First-principles data

[rev-vdW-DF2] W2SSe2Te in P3m1, P3m1 order with 9% unlike pairs (remark: doubtful: a label or description may not fit the structure that was computed): energy relative to the P3m1 order with 22% unlike pairs = -4.274 meV/atom